Calculated properties

HISS gives an O vacancy near the interface of amorphous ZrO2 on amorphous Al2O3 (3.0 Å into the amorphous Al2O3 from interface 1, at a site bonded to 3 Al) (remark: one site in one model; shallow levels aren't counted; a lower structure may be missing) an equilibrium charge state for E_F = E_VBM of a-ZrO2 of 2 e and a q at E_F = E_CBM of amorphous ZrO2 of 0.00 e.